Relaxed structures from a DFT study of Mg on Al's site at the As core of the 90° Shockley partial in AlAs (F-43m)

They can include metastable forms and reference structures, such as a clean host or a free molecule. Learned potentials proposed many of the starting structures, and made any amorphous part.

The defect in the dipole's cell (Al287As288Mg, charge -1), relaxed in r2SCAN:
576
Lattice="19.6482 -19.728 0.0167 22.0094 19.728 -0.0284 0 0 16.0645" pbc="T T T"
As 20.428 -16.855 0.015
Al 22.726 -16.027 0.015
As 15.676 -13.563 0.017
As 22.63 -13.564 0.008
Al 18.001 -12.738 0.015
As 17.977 -10.271 0.009
As 10.987 -10.248 0.019
Al 20.299 -9.453 0.007
As 20.34 -6.988 0.006
As 27.222 -7.011 0
Al 22.66 -6.162 0.002
Al 29.53 -6.231 0.02
Al 8.612 -6.119 0.018
As 29.584 -3.768 0.012
As 8.519 -3.664 0.018
As 22.793 -3.698 -0.001
Al 3.817 -2.864 0.009
Al 18.214 -2.868 0
Al 1.113 0.417 0.008
Al 7.932 0.403 0.037
As 35.467 2.826 0.02
As 21.2 2.875 -0.005
Al 23.529 3.713 -0.007
Al 37.792 3.695 0
Al 16.69 3.756 -0.002
As 30.654 6.118 0.037
As 16.756 6.198 0.006
As 23.639 6.171 -0.001
Al 19.052 7.003 0.001
Al 25.969 6.988 0.006
Al 32.987 6.993 0
As 12.154 9.418 -0.012
As 19.068 9.453 0.007
As 26.003 9.452 0.001
Al 14.456 10.215 0.026
Al 21.369 10.28 -0.005
Al 28.33 10.281 0.013
As 21.327 12.735 -0.012
As 28.301 12.747 -0.004
Al 16.722 13.479 -0.005
Al 23.633 13.566 -0.012
As 23.518 16.023 -0.026
Al 18.879 16.83 -0.017
As 3.449 -0.417 0.067
Al 30.645 3.631 0.102
As 14.429 12.659 0.071
Al 31.896 -3.043 0.212
Al 13.979 0.615 0.251
As 32.405 -0.64 0.672
Al 11.653 0.605 1.36
As 34.648 -0.63 1.679
As 12.261 -3.572 1.859
As 28.845 -0.475 1.947
Al 24.377 0.427 1.934
As 10.97 2.931 1.92
As 16.962 -16.856 2.033
Al 19.271 -16.024 2.025
As 19.171 -13.561 2.019
As 26.063 -13.528 1.991
Al 14.478 -12.753 2.026
Al 21.481 -12.741 2.015
As 14.477 -10.268 2.014
As 21.45 -10.279 2.012
As 28.335 -10.282 1.996
Al 23.756 -9.452 2.011
Al 30.65 -9.53 2.008
Al 9.83 -9.391 2.035
Al 16.814 -9.443 2.018
As 30.64 -7.098 2.013
As 16.858 -6.973 2.021
As 23.788 -6.994 2.008
As 9.842 -6.898 2.024
Al 19.196 -6.158 2.015
Al 26.097 -6.189 2.005
Al 12.194 -6.055 1.953
As 5.033 -3.669 2.027
As 19.334 -3.695 2.018
As 26.195 -3.725 2
Al 35.131 -3.02 1.992
Al 21.673 -2.86 2.003
Al 28.502 -2.935 2.016
Al 14.704 -2.814 1.986
As 22.026 -0.41 1.986
Al 17.549 0.409 2.032
Al 39.34 0.408 2.001
As 4.224 2.868 2.001
As 17.771 2.869 2.006
As 24.7 2.877 1.991
Al 34.212 3.624 2.042
Al 20.073 3.705 2.008
Al 27.068 3.68 2.003
Al 6.486 3.751 1.964
Al 13.235 3.793 1.97
As 34.14 6.118 1.991
As 13.297 6.229 2.004
As 20.181 6.164 2.009
As 27.146 6.15 2.009
Al 8.712 7.006 1.957
Al 15.604 6.987 2.014
Al 22.49 6.999 2.008
As 15.613 9.429 2.031
As 29.518 9.449 2.022
As 22.524 9.46 2.007
Al 17.907 10.257 2.016
Al 24.841 10.29 2.008
As 17.866 12.708 2.018
As 24.812 12.754 2.001
Al 20.16 13.541 1.997
Al 27.132 13.595 2.005
As 20.047 15.99 1.98
Al 22.327 16.847 1.98
As 22.015 19.301 1.97
Al 32.93 -6.309 2.12
Al 7.357 -2.789 2.06
As 15.275 -0.42 2.063
Al 4.645 0.422 2.055
Al 29.494 6.961 2.052
As 7.026 -0.341 2.179
As 31.776 2.78 2.151
As 32.881 -3.879 2.252
Al 31.091 0.404 2.456
As 11.797 -0.387 3.676
Mg 35.754 0.445 3.827
Al 11.203 -2.757 3.929
As 38.208 -0.469 3.942
Al 27.704 0.416 3.901
Al 9.865 3.782 3.95
As 20.436 -16.858 4.028
Al 22.735 -16.029 4.029
As 22.627 -13.571 4.023
As 15.69 -13.541 4.027
Al 18.009 -12.728 4.025
Al 24.925 -12.747 4.015
As 10.991 -10.262 4.036
As 17.986 -10.266 4.021
As 24.884 -10.293 4.016
Al 20.306 -9.451 4.019
Al 27.187 -9.498 4.008
Al 13.318 -9.395 4.016
As 27.186 -7.058 4.013
As 20.347 -6.99 4.017
As 13.339 -6.904 3.994
Al 29.502 -6.341 4.021
Al 22.661 -6.161 4.014
Al 15.699 -6.119 4.027
Al 8.685 -6.002 4.035
As 29.495 -3.92 4.005
As 15.805 -3.652 4.036
As 22.789 -3.702 4.01
As 36.283 -3.739 4.036
As 8.716 -3.486 4.04
Al 3.792 -2.873 4.026
Al 18.188 -2.851 4.022
Al 25.107 -2.879 4.005
As 3.448 -0.421 4.018
As 25.402 -0.423 3.977
Al 1.123 0.413 4.002
Al 14.094 0.392 4.037
Al 20.923 0.422 4.026
As 28.219 2.839 4.033
As 14.326 2.864 3.964
As 21.214 2.875 4.011
As 7.564 3.013 3.998
As 35.423 2.969 4.03
Al 16.624 3.686 4.006
Al 23.543 3.71 4.003
Al 37.759 3.72 3.997
As 16.724 6.145 4.019
As 9.858 6.228 3.959
As 23.653 6.174 4.01
Al 12.156 7.014 4.007
Al 19.026 6.973 4.015
Al 25.983 7.002 4.014
Al 32.995 6.973 4.021
As 19.055 9.429 4.018
As 12.151 9.45 4.016
As 26.026 9.474 4.012
Al 14.465 10.211 4.045
Al 21.357 10.268 4.015
Al 28.357 10.322 4.021
As 21.316 12.725 4.009
As 28.362 12.81 4.008
Al 16.717 13.533 4.026
Al 23.62 13.558 4.006
As 23.498 16.015 3.995
Al 18.912 16.849 3.987
As 18.582 -0.409 4.079
As 30.654 6.106 4.082
As 14.451 12.646 4.086
Al 30.638 3.616 4.153
Al 31.71 -3.043 4.262
Al 8.047 0.613 4.271
As 31.204 -0.62 4.798
Al 10.368 0.603 5.382
As 28.887 -0.62 5.774
Al 39.325 0.401 5.928
As 10.981 2.936 5.937
As 16.948 -16.862 6.021
Al 19.263 -16.032 6.032
As 19.164 -13.567 6.034
As 26.061 -13.527 6.038
Al 14.512 -12.714 6.032
Al 21.476 -12.748 6.032
As 21.444 -10.286 6.03
As 28.337 -10.28 6.017
As 14.493 -10.241 6.022
Al 23.75 -9.461 6.022
Al 30.647 -9.507 6.041
Al 9.83 -9.394 6.044
Al 16.828 -9.435 6.028
As 16.871 -6.972 6.022
As 23.775 -7.005 6.024
As 9.842 -6.902 6.04
Al 19.205 -6.158 6.025
Al 26.086 -6.216 6.023
Al 12.191 -6.056 6.023
As 26.161 -3.763 6.02
As 5.009 -3.7 6.026
As 19.342 -3.701 6.02
As 12.251 -3.569 6.023
Al 28.472 -3.038 6.002
Al 21.679 -2.865 6.02
Al 35.121 -2.917 6.046
Al 7.321 -2.806 6.031
As 34.8 -0.49 5.964
As 22.04 -0.418 6.026
Al 24.357 0.44 6.003
As 4.214 2.874 6.027
As 17.747 2.865 6.019
As 24.683 2.888 6.019
Al 13.268 3.725 5.981
Al 20.063 3.694 6.015
Al 27.038 3.705 6.017
Al 34.277 3.739 6.047
Al 6.486 3.752 6.031
As 13.292 6.177 6.001
As 20.175 6.156 6.021
As 27.137 6.169 6.028
As 34.186 6.2 6.045
Al 8.715 7.002 5.979
Al 15.594 6.971 6.028
Al 22.487 6.988 6.018
As 15.61 9.417 6.049
As 22.521 9.449 6.021
As 29.513 9.466 6.036
Al 17.906 10.245 6.024
Al 24.838 10.277 6.02
As 17.873 12.694 6.019
As 24.802 12.738 6.013
Al 20.161 13.547 6.02
Al 27.121 13.573 6.011
As 20.046 15.999 6.006
Al 22.329 16.855 6.005
As 22.032 19.313 5.995
As 30.64 -7.07 6.05
Al 32.942 -6.3 6.105
Al 14.665 -2.792 6.063
As 6.751 -0.408 6.103
Al 4.476 0.412 6.066
Al 17.38 0.418 6.072
Al 29.482 6.985 6.064
As 32.911 -3.866 6.191
As 14.995 -0.346 6.185
As 31.953 2.829 6.179
Al 32.622 0.439 6.503
As 10.223 -0.403 7.682
Al 10.838 -2.782 7.937
Al 27.946 0.42 7.905
Al 35.944 0.382 7.884
As 20.43 -16.854 8.044
Al 22.728 -16.026 8.046
As 15.677 -13.561 8.043
As 22.632 -13.562 8.041
Al 18.002 -12.737 8.042
Al 24.921 -12.703 8.032
As 17.977 -10.27 8.04
As 24.897 -10.252 8.032
Al 20.3 -9.452 8.038
Al 27.209 -9.459 8.024
Al 13.326 -9.42 8.035
As 20.341 -6.987 8.037
As 27.23 -7.004 8.033
As 13.368 -6.947 8.01
Al 22.661 -6.162 8.034
Al 15.719 -6.144 8.033
As 29.607 -3.751 8.048
As 36.277 -3.802 8.024
As 15.853 -3.688 8.028
As 22.794 -3.697 8.03
Al 3.816 -2.864 8.046
Al 18.213 -2.868 8.032
Al 25.118 -2.865 8.02
As 18.585 -0.426 8.025
As 25.561 -0.418 7.95
As 38.265 -0.432 7.976
Al 20.902 0.424 8.013
As 35.466 2.832 8.039
As 7.627 2.878 8.011
As 21.2 2.876 8.026
As 28.247 2.861 8.004
As 14.406 3.014 8.015
Al 23.529 3.714 8.025
Al 37.793 3.698 8.015
Al 9.883 3.764 7.951
Al 16.69 3.757 8.03
As 9.854 6.208 7.982
As 16.756 6.198 8.037
As 23.639 6.172 8.031
Al 12.16 6.979 8.01
Al 19.051 7.004 8.031
Al 25.969 6.989 8.037
Al 32.986 6.996 8.047
As 12.155 9.418 8.02
As 19.067 9.455 8.035
As 26.003 9.453 8.033
Al 21.369 10.28 8.031
Al 28.33 10.282 8.044
As 21.327 12.736 8.028
As 28.301 12.747 8.028
Al 16.722 13.484 8.028
Al 23.632 13.566 8.023
As 23.517 16.023 8.014
Al 18.881 16.833 8.008
As 10.986 -10.246 8.062
Al 29.54 -6.218 8.051
Al 8.611 -6.119 8.051
As 8.519 -3.664 8.051
As 3.449 -0.417 8.113
Al 1.115 0.417 8.057
Al 7.931 0.403 8.071
Al 30.645 3.634 8.124
As 30.653 6.121 8.073
Al 14.457 10.215 8.058
As 14.431 12.659 8.101
Al 31.927 -3.019 8.256
Al 13.979 0.615 8.283
As 32.466 -0.613 8.795
Al 11.654 0.605 9.392
As 34.769 -0.615 9.797
As 12.261 -3.572 9.891
As 16.973 -16.846 10.049
As 19.171 -13.559 10.049
As 26.064 -13.527 10.023
Al 21.482 -12.739 10.047
As 14.476 -10.277 10.047
As 21.45 -10.278 10.043
As 28.337 -10.28 10.028
Al 23.757 -9.451 10.043
Al 30.652 -9.528 10.04
Al 16.813 -9.448 10.05
As 30.644 -7.094 10.045
As 23.789 -6.993 10.04
Al 19.194 -6.161 10.046
Al 26.098 -6.187 10.036
Al 12.194 -6.055 9.987
As 19.332 -3.697 10.05
As 26.196 -3.724 10.03
Al 35.152 -3.045 10.048
Al 21.671 -2.86 10.034
Al 28.503 -2.934 10.044
Al 14.704 -2.814 10.018
As 28.842 -0.473 9.969
As 22.025 -0.41 10.017
Al 24.376 0.427 9.964
Al 39.315 0.426 10.002
As 4.225 2.87 10.034
As 10.97 2.931 9.953
As 17.771 2.87 10.038
As 24.698 2.877 10.023
Al 34.204 3.588 10.048
Al 20.073 3.705 10.039
Al 27.066 3.68 10.033
Al 6.488 3.753 9.996
Al 13.236 3.793 10.002
As 34.147 6.089 10.038
As 13.297 6.228 10.036
As 20.181 6.164 10.04
As 27.144 6.151 10.042
Al 8.713 7.007 9.989
Al 15.605 6.985 10.046
Al 22.49 6.998 10.041
As 22.525 9.459 10.041
Al 17.909 10.251 10.046
Al 24.841 10.29 10.041
As 17.868 12.703 10.047
As 24.813 12.753 10.035
Al 20.157 13.548 10.034
Al 27.133 13.595 10.039
As 20.036 16.005 10.02
Al 22.323 16.849 10.017
As 21.989 19.303 10.021
Al 19.286 -16.019 10.053
Al 14.479 -12.762 10.052
Al 9.828 -9.387 10.072
As 16.857 -6.977 10.053
As 9.842 -6.896 10.059
As 5.034 -3.67 10.062
Al 7.359 -2.788 10.094
As 15.275 -0.42 10.096
Al 4.648 0.424 10.094
Al 17.549 0.409 10.064
Al 29.489 6.965 10.082
As 15.614 9.427 10.062
As 29.516 9.452 10.055
Al 32.937 -6.314 10.151
As 7.028 -0.341 10.214
As 31.765 2.785 10.186
As 32.894 -3.88 10.29
Al 31.072 0.413 10.51
As 11.799 -0.387 11.708
Al 27.702 0.414 11.929
Al 35.73 0.417 11.912
Al 24.925 -12.746 12.047
As 24.883 -10.293 12.048
Al 27.187 -9.499 12.04
Al 13.318 -9.4 12.048
As 27.184 -7.059 12.045
As 20.343 -6.995 12.049
As 13.339 -6.908 12.027
Al 22.658 -6.164 12.045
As 29.49 -3.924 12.035
As 22.786 -3.704 12.04
Al 25.103 -2.88 12.034
Al 11.204 -2.757 11.961
As 25.401 -0.424 12.007
As 38.113 -0.424 11.958
Al 1.117 0.419 12.036
As 14.326 2.864 11.996
As 21.213 2.875 12.043
As 35.449 2.862 12.044
As 7.564 3.013 12.03
Al 16.624 3.686 12.038
Al 23.542 3.709 12.035
Al 37.794 3.696 12.024
Al 9.866 3.781 11.982
As 9.858 6.227 11.991
As 23.652 6.172 12.043
Al 12.155 7.012 12.039
Al 19.027 6.97 12.047
Al 25.981 7.001 12.046
As 12.15 9.448 12.047
As 19.056 9.425 12.049
As 26.025 9.473 12.045
Al 21.357 10.268 12.047
As 21.316 12.728 12.042
As 28.363 12.81 12.041
Al 23.622 13.558 12.039
As 23.498 16.016 12.028
Al 18.878 16.85 12.019
As 20.44 -16.853 12.06
Al 22.74 -16.027 12.062
As 15.675 -13.567 12.058
As 22.627 -13.569 12.055
Al 18.002 -12.743 12.057
As 10.991 -10.27 12.069
As 17.979 -10.278 12.053
Al 20.3 -9.458 12.051
Al 29.5 -6.344 12.052
Al 15.699 -6.122 12.059
Al 8.685 -5.999 12.068
As 36.281 -3.777 12.08
As 15.805 -3.654 12.068
As 8.717 -3.485 12.072
Al 3.793 -2.872 12.059
Al 18.188 -2.852 12.055
As 3.441 -0.421 12.052
As 18.582 -0.41 12.111
Al 14.095 0.392 12.07
Al 20.923 0.421 12.058
As 28.216 2.839 12.064
As 16.724 6.145 12.052
As 30.649 6.114 12.114
Al 32.994 6.964 12.053
Al 14.465 10.202 12.077
Al 28.356 10.323 12.054
As 14.449 12.636 12.119
Al 16.722 13.497 12.063
Al 30.628 3.631 12.181
Al 31.704 -3.051 12.289
Al 8.052 0.615 12.303
As 31.176 -0.632 12.814
Al 10.371 0.604 13.414
As 28.873 -0.625 13.811
As 34.797 -0.483 13.938
As 28.337 -10.281 14.049
Al 28.461 -3.046 14.032
Al 24.357 0.439 14.036
Al 39.284 0.413 13.99
As 10.981 2.937 13.969
Al 13.269 3.725 14.013
Al 20.063 3.693 14.048
As 13.292 6.177 14.033
Al 8.715 7.001 14.011
Al 22.487 6.987 14.05
As 24.803 12.737 14.044
Al 20.158 13.553 14.048
Al 27.122 13.572 14.043
As 20.036 16.016 14.032
Al 22.325 16.856 14.034
As 21.997 19.314 14.012
As 16.953 -16.856 14.065
Al 19.273 -16.031 14.068
As 19.161 -13.568 14.068
As 26.061 -13.526 14.07
Al 14.513 -12.725 14.069
Al 21.475 -12.749 14.065
As 14.491 -10.251 14.053
As 21.441 -10.287 14.062
Al 23.747 -9.463 14.054
Al 30.647 -9.509 14.074
Al 9.829 -9.392 14.072
Al 16.826 -9.441 14.061
As 30.639 -7.071 14.082
As 16.869 -6.977 14.054
As 23.771 -7.008 14.056
As 9.841 -6.901 14.07
Al 32.943 -6.306 14.137
Al 19.204 -6.161 14.057
Al 26.081 -6.219 14.054
Al 12.191 -6.056 14.054
As 26.152 -3.767 14.05
As 5.012 -3.701 14.056
As 19.341 -3.703 14.052
As 12.252 -3.569 14.055
Al 21.679 -2.866 14.052
Al 35.124 -2.945 14.071
Al 7.323 -2.806 14.062
Al 14.666 -2.792 14.095
As 6.755 -0.408 14.132
As 22.041 -0.419 14.058
Al 4.481 0.414 14.093
Al 17.381 0.418 14.104
As 4.215 2.875 14.06
As 17.747 2.865 14.051
As 24.683 2.887 14.051
Al 27.037 3.703 14.051
Al 34.281 3.696 14.094
Al 6.487 3.752 14.064
As 20.174 6.155 14.054
As 27.135 6.168 14.061
As 34.194 6.165 14.06
Al 15.594 6.969 14.062
Al 29.478 6.986 14.098
As 15.61 9.415 14.083
As 22.521 9.448 14.051
As 29.512 9.467 14.068
Al 17.91 10.234 14.058
Al 24.838 10.276 14.052
As 17.878 12.682 14.057
As 32.906 -3.869 14.218
As 14.996 -0.346 14.218
As 31.943 2.836 14.2
Al 32.58 0.448 14.487
As 10.224 -0.403 15.713
Al 27.945 0.417 15.949
Al 35.92 0.37 15.927
As 13.369 -6.947 16.041
Al 10.839 -2.782 15.969
As 25.561 -0.42 15.984
As 38.246 -0.434 16.032
Al 20.903 0.424 16.046
As 7.627 2.878 16.044
As 28.248 2.859 16.036
As 14.406 3.014 16.048
Al 9.883 3.764 15.984
As 9.854 6.208 16.015
Al 12.16 6.979 16.042
Al 24.919 -12.705 16.064
As 24.894 -10.256 16.064
Al 27.205 -9.465 16.056
Al 13.326 -9.421 16.065
Al 15.719 -6.144 16.064
As 36.278 -3.808 16.053
As 15.854 -3.688 16.06
Al 25.117 -2.867 16.055
As 18.586 -0.426 16.058
